Within DFT-r2SCAN, a (101)-oriented surface of ScTa<sub>4</sub>Fe<sub>5</sub> (space group P4/mmm) (8.9 Å thin film) is found to have a theoretical band-gap energy of 0.0 eV.